[r2SCAN meta-GGA] W₃Hf₂CN₄ in P3m1, #156: density of states within about 0.2 eV of the Fermi level = 0.355 states/eV per atom
[DD-r2SCANH] Cd2SiS4 in I-42m: calculated band gap = 3.9 eV
[revPBE0] SrCaBi2O6 in R3: calculated band gap = 4.1 eV
[HSE06 hybrid DFT] Co₃WTi₄ in P4/mmm, #123: density of states within about 0.2 eV of the Fermi level = 0.614 states/eV per atom, elastic constant C11 = 213.2 GPa, elastic constant C12 = 282.1 GPa, elastic constant C13 = 104.7 GPa, elastic constant C33 = 356.5 GPa, elastic constant C44 = 67.71 GPa
[PET-MAD-S 1.6 (machine-learned potential)] InCd₂NaS₄ in I4̄2m, #121: bulk modulus = 49 GPa
[HSE06 hybrid DFT] Mo3RhAl4 in Cmmm: calculated band gap = 0.0 eV
[HSE06+D3(BJ)] RhBiI₆ in C2, #5: volume = 36 Å³ per atom
[TM] InAl5AsSb5 in P3m1, +3% biaxial strain in the (11-20) plane, other dimensions held: energy relative to the unstrained cell = 20.56 meV/atom, mean in-plane stress, positive in tension = 3.609 GPa